Calculated properties

[PBEsol] hexagonal Mg₃Rh₂PtIn₃ [#189]: wavenumber of the lowest-lying optical phonon at the Brillouin zone centre (negative if imaginary) = 75.74 cm⁻¹, phonon-limited in-plane resistivity ρab at 300 K = 15.15 μΩ·cm, phonon-limited electrical resistivity ρc at 300 K = 28.25 μΩ·cm, λep = 0.324, conduction-electron mean free path at 300 K = 9.411 nm
[PBEsol] rhombohedral ordered K₀.₅Li₀.₅F [#166]: computed min. direct gap = 5.435 eV
[r²SCAN+SOC] monoclinic Tl₃SbS₃ [#8], using the In₃SbS₃ cell parameters: computed bandgap energy = 0.0 eV; vs measured: unstrained Tl3SbS3 (R3m): band gap = 1.48 eV (direct)
[HSE06] NbRu3Al2 [Cmmm]: computed bandgap energy = 0.0 eV
[r²SCAN] Ag2HgGeS2Te2 [Fmm2]: average volume per atom = 28 Å3/atom
[HSE06] Ti4HfC4 [I4/m]: electronic density of states near the Fermi level (within about 0.2 eV) = 0.207 states/eV per atom
[MACE-MPA-0 (machine-learned potential)] rhombohedral ordered RbBa₀.₅Sr₀.₅I₃ [#146]: C44 = 4.92 GPa, highest zone-center phonon frequency of the computed cell = 112.4 cm⁻¹, νH = 0.372, vL (polycrystal) = 2.313 km/s, transverse sound velocity vt of the polycrystalline aggregate = 1.045 km/s, Debye temperature (elastic) = 92.66 K
[WC] monoclinic Sc₂InYN₄ [#10]: CBM effective mass = 0.27 m_e
[r²SCAN] trigonal K₂Mg₂Si₂O₇ [#162], at a pressure of 4.5 GPa: average volume per atom = 11 Å3/atom
[MS1] rhombohedral ordered Al₁.₅In₀.₅S₃ [#146]: formation enthalpy = -1.0 eV per atom
[r²SCAN] orthorhombic Li₂GeSe₂Te [#44]: formation enthalpy = -0.8 eV per atom
[PBEsol] Fe2AuC [C2/m]: total magnetic moment per atom = 0.8 Bohr magnetons per atom
[PBEsol] trigonal GaBNSb [#156]: K0 = 110 GPa
[r²SCAN+rVV10] tetragonal LaCo₂GeP [#107]: average volume per atom = 16 Å3/atom
[PBEsol] hexagonal AlZnSn [#186]: ρ0λ along c = 11.92 10⁻¹⁶ Ω m²
[MVS] LiZrRhSn [F-43m]: CBM effective mass = 2.39 m_e
[r²SCAN] rhombohedral InSbO₃ [#160], at a pressure of 1.5 GPa: static dielectric constant κ = 9
[r²SCAN] ZnLa2 [P4/mmm]: crystal density = 6.329 g/cm3, mean NN distance = 3.306 Å, unit-cell edge length a = 3.793 Å, lattice parameter c = 12.52 Å, average distance from the Zn site to its 12 nearest neighbors = 3.420 Å
[r²SCAN] tetragonal beryllium selenide [#136], [001] axis strained uniaxially by +1%: wavenumber of the lowest-lying optical phonon at the Brillouin zone centre (negative if imaginary) = 41.30 cm⁻¹, lattice thermal conductivity (κxx + κyy + κzz)/3 at 300 K = 38.45 W/(m K), κ_lat ⊥ c at 300 K = 31.23 W/(m K), κph ∥ c at 300 K = 52.87 W/(m K), lattice thermal conductivity (κxx + κyy + κzz)/3 at 300 K with one isotope per element = 49.70 W/(m K)
[r²SCAN+rVV10] trigonal Ge₂As₂Te₅ [#164], -2.4% biaxial strain parallel to (10-10): wavenumber of the lowest-lying optical phonon at the Brillouin zone centre (negative if imaginary) = -83.35 cm⁻¹
[r²SCAN+rVV10+SOC] orthorhombic La₂Ni₂Sn [#71]: average volume per atom = 22 Å3/atom
[PBEsol] orthorhombic ordered Cs₀.₇₅K₀.₂₅I [#65]: average volume per atom = 53 Å3/atom
[GFN1-xTB (tight binding)] GeSi7C2 [R3m], -3% biaxial strain in the (0001) plane, other dimensions held: electronic density of states near the Fermi level (within about 0.2 eV) = 0.106 states/eV per atom, energy difference ΔE with respect to the unstrained lattice = 24.44 meV per atom, average in-plane stress (tensile positive) = -7.557 GPa
[PBEsol] trigonal Sc₂InGa₃N₆ [#164], using the Sc₂InAl₃N₆ cell parameters: computed min. direct gap = 1.644 eV